[B3LYP] InRb2Br5 [P4/mmm]: single-crystal elastic constant C11 = 16.53 GPa, single-crystal elastic constant C12 = 1.33 GPa, single-crystal elastic constant C13 = 3.42 GPa, single-crystal elastic constant C33 = 32.13 GPa, single-crystal elastic constant C44 = -1.53 GPa, Γ-point frequency of the computational cell's topmost phonon branch = 184.1 cm^-1
[DFT-PBEsol] NiCo2Fe3 [P3m1] (remark: not the ground state; doubtful): single-crystal elastic constant C11 = 355.6 GPa, single-crystal elastic constant C12 = 96.05 GPa, single-crystal elastic constant C13 = 54.30 GPa, Poisson's ratio from the Hill-averaged bulk and shear moduli = 0.224, polycrystalline P-wave velocity = 5.891 km/s
[DFT-PBEsol] FeW3 [Fm-3m]: single-crystal elastic constant C11 = 412.8 GPa, single-crystal elastic constant C12 = 229.1 GPa, single-crystal elastic constant C44 = 139.6 GPa, Poisson's ratio from the Hill-averaged bulk and shear moduli = 0.321, polycrystalline P-wave velocity = 5.089 km/s, polycrystalline transverse sound velocity = 2.613 km/s
[EAM (force field)] Ta4Mg5 [I4/mmm] (remark: doubtful: it relaxed to a cell whose proportions differ from the given one's by over 8%): single-crystal elastic constant C11 = 91.44 GPa, single-crystal elastic constant C12 = 96.90 GPa, single-crystal elastic constant C13 = 77.72 GPa, single-crystal elastic constant C33 = 120.4 GPa, single-crystal elastic constant C44 = 57.01 GPa, Γ-point frequency of the computational cell's topmost phonon branch = 306.6 cm^-1
[EAM (force field)] CuPd2Mg [Fm-3m]: single-crystal elastic constant C11 = 124.4 GPa, single-crystal elastic constant C12 = 133.5 GPa, single-crystal elastic constant C44 = 49.53 GPa
[EAM (force field)] Ag5Zr3 [P4/mmm] (remark: doubtful: it relaxed to a cell whose proportions differ from the given one's by over 8%): single-crystal elastic constant C11 = 96.21 GPa, single-crystal elastic constant C12 = 100.6 GPa, single-crystal elastic constant C13 = 93.99 GPa, single-crystal elastic constant C33 = 117.2 GPa, single-crystal elastic constant C44 = 48.82 GPa
[SevenNet-0 (machine-learned potential)] AlPt2Ba2 [R-3m]: single-crystal elastic constant C11 = 67.37 GPa, single-crystal elastic constant C12 = 30.23 GPa, single-crystal elastic constant C13 = -0.05 GPa, single-crystal elastic constant C33 = 0.06 GPa, single-crystal elastic constant C44 = -0.02 GPa
[PET-OMat-S (machine-learned potential)] Zn2LaMg2 [I4/mmm]: single-crystal elastic constant C11 = 48.73 GPa, single-crystal elastic constant C12 = 57.18 GPa, single-crystal elastic constant C13 = 32.95 GPa, single-crystal elastic constant C33 = 86.50 GPa, single-crystal elastic constant C44 = 31.66 GPa
[PET-MAD-S 1.6+D3(BJ) (machine-learned potential)] AgBSe2 [I-42d] (remark: doubtful: the cell is unstable against strain in DFT): single-crystal elastic constant C11 = 112.5 GPa, single-crystal elastic constant C12 = 64.47 GPa, single-crystal elastic constant C13 = 63.52 GPa, single-crystal elastic constant C33 = 77.65 GPa, single-crystal elastic constant C44 = -24.06 GPa
[MACE-MPA-0 (machine-learned potential)] AgLaCs2I6 [P-3m1]: single-crystal elastic constant C11 = 17.27 GPa, single-crystal elastic constant C12 = 8.12 GPa, single-crystal elastic constant C13 = 4.86 GPa, single-crystal elastic constant C33 = 21.99 GPa, single-crystal elastic constant C44 = -0.72 GPa
[DFT-PBEsol] GaCu2AsSe4 [I-42m] (remark: doubtful: the cell is unstable against strain in DFT): single-crystal elastic constant C11 = 82.16 GPa, single-crystal elastic constant C12 = 63.23 GPa, single-crystal elastic constant C13 = 58.25 GPa, single-crystal elastic constant C33 = 79.34 GPa, single-crystal elastic constant C44 = -7.37 GPa
[SevenNet-l3i5 (machine-learned potential)] NbTl2CsTe4 [I-42m]: single-crystal elastic constant C11 = 23.48 GPa, single-crystal elastic constant C12 = 9.11 GPa, single-crystal elastic constant C13 = 7.77 GPa, single-crystal elastic constant C33 = 18.98 GPa, single-crystal elastic constant C44 = 0.70 GPa